Computed values

crystal & symmetry & system & functional & remark & result \\
\hline
C₂FeNiO₆ & R3̄ & - & DFT-PBEsol & - & calculated density 4.297 g/cc; mean NN distance 1.451 Å; lattice constant a 4.621 Å; lattice constant c 14.71 Å; average distance d_avg from Fe to the 6 nearest atoms 2.086 Å; average distance d_avg from Ni to the 6 nearest atoms 2.067 Å \\
Fe₂O₁₄P₄Sr & P1̄ & Ti at the Fe position (Ti_Fe) (site 2 of 2), 1 out of 4 & BLYP & not the ground state & total magnetic moment per cell 14 Bohr magnetons; maximum site-projected spin moment 3.982 Bohr magnetons \\